HfO$_2$(001) (monoclinic, fluorinated, bridging F: 7.6 nm⁻²), surface Hf atom (bonded to 4 O and 2 F, and to Cl of the adsorbate; 1.0 Å below the adsorbate-free surface's top heavy atom; Hf-O 1.93 to 2.24 Å, Hf-F 2.09 to 2.12 Å, Hf-adsorbate Cl 2.97 Å) beside intact adsorbed AlCl3, coverage 0.95 per nm² by HSE06 ΔSCF on r²SCAN+rVV10 geometries (remark: its lab check passed, but had no case like this; one of several forms of this termination; the surface is metastable, as it has a lower form; its calibration, in a metal, may not carry over; less sure for a transition metal in a compound) => Hf 4f7/2 BE (vs. E$_{vac}$ of the adsorbate-free surface, one-point calibration to experiment) 22.79 eV